With r²SCAN+rVV10, we obtain for the SnSSe/SnSe₂ heterobilayer (SnSSe on top, Se-Sn-S from the bottom) with the top layer slid 5/6 of the long cell diagonal from AbC CaB stacking (AbC AbC at 1/3, sites lettered bottom first, anions capitalized, common strained lattice) (remark: not checked against measurements) an energy relative to AbC AbC stacking of 54.54 meV per unit cell, an interlayer spacing between the facing atomic planes of 3.604 Å and an electrostatic potential step (vacuum above minus below) of -297.1 mV.